First-principles data

At the r2SCAN meta-GGA level, NiGe3P4 (I-42m) shows a reflectance (450 nm) of 49 %, a reflectance (550 nm) of 49 %, a reflectance (633 nm) of 45 % and a reflectance (650 nm) of 46 %.

According to r2SCAN meta-GGA, Rh2IrSe6 (C2/m, No. 12) has an elastic constant (C44) of 58.2 GPa, an elastic constant (C55) of 70.1 GPa, an elastic constant (C66) of 52.4 GPa, an elastic constant (C15) of 15.4 GPa, an elastic constant (C25) of -3.4 GPa and an elastic constant (C35) of 17.1 GPa.

At the r2SCAN meta-GGA level, Zr3Au2Ga4 (C2/m, No. 12) shows a states at Fermi level with spin-orbit coupling of 0.44 per eV per atom.

According to r2SCAN meta-GGA, Ta2CuSi (Amm2, No. 38) has a states at the Fermi level per eV per atom of its element (Ta 5d) of 0.63, a states at the Fermi level per eV per atom of its element (Cu 3d) of 0.13 and a states at the Fermi level per eV per atom of its element (Si 3p) of 0.064.

According to r2SCAN meta-GGA, Fe3NiRh2 (Cmmm, No. 65) has a states at the Fermi level per eV per atom of its element (Fe 3d) of 0.96, a states at the Fermi level per eV per atom of its element (Ni 3d) of 0.78 and a states at the Fermi level per eV per atom of its element (Rh 4d) of 0.35.

According to r2SCAN meta-GGA, Zr2PdSi2 (C2/m, No. 12) has an elastic constant (C11) of 257 GPa, an elastic constant (C12) of 135 GPa, an elastic constant (C13) of 91.3 GPa, an elastic constant (C22) of 233 GPa, an elastic constant (C23) of 115 GPa and an elastic constant (C33) of 278 GPa.

According to r2SCAN+rVV10, Sr2GaAsSe5 (Cmc2_1, No. 36) has an electron effective mass of 0.41 electron masses.

At the r2SCAN+U shifted to the HSE06 gap level, PbFeCr2F8 (P-1, No. 2) shows an onset of direct absorption at 1 per μm of 3.37 eV, a computed onset above band gap of 0.45 eV, an onset of direct absorption at 10 per μm of 5.02 eV, a direct absorption at 589 nm of 0.00 per μm and an efficiency of an ideal solar cell 0.5 μm thick by direct absorption of 1.6 %.

At the r2SCAN+U level, BiCoPdO6 (P-31c, No. 163) shows a resistivity times mean free path along worst axis of 295 ×10⁻¹⁶ Ω m².

At the r2SCAN+rVV10 level, C16H24CaN6O10S4 (P-1, No. 2) shows an electron density of states mass of 12 m_e, an effective density of conduction states at 300 K of 1.1e+21 per cm³, a distance to the next conduction band of 0.03 eV, a hole mass of 34 m_e, a hole density of states mass of 16 m_e and an effective density of valence states at 300 K of 1.6e+21 per cm³.

At the r2SCAN+U+rVV10 level, FrFe2Cl6 (C2, No. 5) shows an electron effective mass of 14.00 electron masses.

At the r2SCAN meta-GGA level, LiSr3AuO6 (R-3c, No. 167) shows a distance to the next valence band of 0.04 eV.

According to r2SCAN meta-GGA, BaAg5In (I-4m2) has a bulk modulus of 65 GPa.

At the r2SCAN shifted to the HSE06 gap with spin–orbit coupling level, Bi3TeBr7 (P3m1) shows a computed onset above band gap of 0.26 eV, an onset of direct absorption at 10 per μm of 2.23 eV, a direct absorption at 589 nm of 0.00 per μm and an efficiency of an ideal solar cell 0.5 μm thick by direct absorption of 16.8 %.

At the r2SCAN+rVV10 level, Ba3NCl3 (C2/m, No. 12) shows a field gradient Vzz (N) of 1.66 ×10²¹ V/m², a field gradient's asymmetry (N) of 0.33, a quadrupole coupling size (N) of 0.821 MHz and a highest NQR line (N) of 0.683 MHz.

According to r2SCAN meta-GGA, Pt8Zn2Ga (C2/m) has a states at the Fermi level of 0.70 per eV per atom.